Relaxed structures from a DFT study of Al on Si's site next to B on C's site in SiC (P63mc); 4H polytype, on the hexagonal site of Si and the quasi-cubic site of C

They can include metastable forms, forms that only their symmetry keeps from distorting, and reference structures, such as a clean host or a free molecule. Many lattices were held, and may come from another functional. Learned potentials proposed many of the starting structures, and made any amorphous part.

A supercell with the defect (1 Al, 1 B, 79 C and 79 Si atoms, charge +1, net moment 1 μB), relaxed in HSE06:
160
Lattice="-6.1558 10.6622 0 7.6948 -2.6655 -10.0772 -12.3116 -5.3311 0" pbc="T T T"
B -4.369 2.807 -8.318
C -6.158 -5.335 -8.191
C -3.087 -5.321 -8.191
C -7.696 -2.672 -8.193
C -4.613 -2.68 -8.19
C -1.545 -2.668 -8.192
C 1.537 -2.664 -8.187
C 4.618 -2.669 -8.19
C -6.128 -0.077 -8.239
C -9.224 0.006 -8.193
C -3.07 -0.033 -8.187
C 0.001 0 -8.186
C 3.078 -0.001 -8.188
C -10.781 2.669 -8.194
C -7.748 2.729 -8.24
C -1.529 2.672 -8.188
C 1.543 2.67 -8.189
C -3.067 5.333 -8.189
C 0.003 5.331 -8.186
C -6.179 5.355 -8.188
Si -4.62 -6.217 -7.561
Si -6.155 -3.559 -7.561
Si -3.082 -3.557 -7.556
Si -7.689 -0.899 -7.568
Si -4.615 -0.911 -7.555
Si 1.544 -0.885 -7.556
Si 4.617 -0.886 -7.559
Si -9.241 1.789 -7.568
Si 3.079 1.774 -7.557
Si 1.547 4.448 -7.558
Si -7.713 4.456 -7.556
Si 0 7.108 -7.558
Si -0.003 -3.531 -7.547
Si -1.522 -0.902 -7.548
Al -6.302 1.694 -7.49
Si -2.994 1.698 -7.47
Si 0.022 1.771 -7.546
Si -1.529 4.446 -7.541
Si -4.644 4.557 -7.473
Si -3.077 7.128 -7.548
C -7.697 -6.22 -5.669
C -9.232 -3.552 -5.667
C -6.157 -3.554 -5.668
C -3.08 -3.555 -5.662
C -10.767 -0.885 -5.665
C -7.685 -0.88 -5.671
C -4.615 -0.889 -5.659
C -1.538 -0.892 -5.659
C 1.535 -0.89 -5.667
C -12.31 1.776 -5.666
C -9.222 1.782 -5.671
C 0.006 1.777 -5.659
C -10.774 4.442 -5.668
C -7.695 4.446 -5.659
C -1.539 4.441 -5.653
C -6.159 7.112 -5.658
C -3.08 7.11 -5.663
C -6.138 1.787 -5.571
C -3.054 1.762 -5.613
C -4.619 4.468 -5.616
Si -6.158 -5.331 -5.05
Si -7.692 -2.659 -5.05
Si -10.765 -2.66 -5.04
Si -4.62 -2.667 -5.042
Si -1.546 -2.669 -5.031
Si -12.304 0.002 -5.038
Si -9.226 0.005 -5.045
Si -6.146 0 -5.018
Si -3.078 -0.018 -5.012
Si 0 -0.002 -5.034
Si 3.075 0 -5.049
Si -10.766 2.665 -5.049
Si -7.69 2.674 -5.019
Si -4.611 2.668 -5.009
Si -1.523 2.668 -5.013
Si -9.237 5.33 -5.042
Si -6.172 5.341 -5.013
Si -3.069 5.341 -5.016
Si -4.619 7.999 -5.034
Si -1.537 7.998 -5.047
C -9.243 -5.333 -3.167
C -10.77 -2.662 -3.154
C -7.695 -2.658 -3.164
C -4.619 -2.663 -3.154
C -12.307 0 -3.153
C -9.229 0.002 -3.153
C -0.004 -0.002 -3.152
C -13.857 2.66 -3.165
C -10.766 2.662 -3.163
C -12.316 5.329 -3.161
C -9.233 5.328 -3.153
C -6.153 -0.006 -3.134
C -3.079 -0.006 -3.134
C -7.698 2.671 -3.134
C -4.605 2.672 -3.128
C -1.532 2.668 -3.135
C -6.16 5.334 -3.134
C -3.075 5.332 -3.139
C -7.698 7.995 -3.145
C -4.619 7.996 -3.149
Si -7.711 -4.435 -2.557
Si -12.313 3.537 -2.555
Si -10.778 -4.439 -2.531
Si -12.305 -1.774 -2.516
Si -9.232 -1.774 -2.526
Si -6.157 -1.78 -2.519
Si -3.08 -1.782 -2.512
Si -13.846 0.885 -2.525
Si -10.769 0.888 -2.525
Si -7.694 0.889 -2.516
Si -4.616 0.889 -2.509
Si -1.538 0.888 -2.514
Si -15.39 3.555 -2.529
Si -9.237 3.555 -2.518
Si -6.154 3.555 -2.509
Si -3.071 3.557 -2.505
Si -10.771 6.221 -2.548
Si -7.7 6.22 -2.512
Si -4.616 6.222 -2.514
Si -6.157 8.885 -2.518
C -12.316 3.523 -0.673
C -13.881 6.232 -0.675
C -10.758 6.227 -0.653
C -10.786 -4.437 -0.644
C -12.309 -1.777 -0.623
C -9.233 -1.777 -0.627
C -6.157 -1.781 -0.621
C -13.849 0.875 -0.64
C -10.771 0.888 -0.627
C -7.694 0.888 -0.62
C -4.618 0.887 -0.616
C -1.542 0.887 -0.622
C -15.389 3.554 -0.632
C -9.237 3.553 -0.62
C -6.155 3.554 -0.616
C -3.076 3.553 -0.616
C -7.698 6.218 -0.617
C -4.616 6.22 -0.621
C -9.236 8.881 -0.618
C -6.157 8.884 -0.623
Si -12.347 5.313 -0.144
Si -10.774 -2.666 -0.006
Si -7.696 -2.667 -0.01
Si -12.312 -0.002 -0.005
Si -9.234 -0.001 -0.007
Si -6.157 -0.001 -0.003
Si -3.08 -0.002 -0.003
Si -0.004 0 -0.007
Si -13.852 2.649 -0.023
Si -10.775 2.665 -0.009
Si -7.695 2.665 -0.002
Si -4.616 2.665 0.001
Si -1.538 2.664 -0.002
Si -15.406 5.338 -0.026
Si -9.238 5.326 -0.008
Si -6.155 5.331 -0.002
Si -3.077 5.329 -0.005
Si -10.779 7.994 -0.009
Si -7.696 7.995 0
Si -4.615 7.998 -0.006
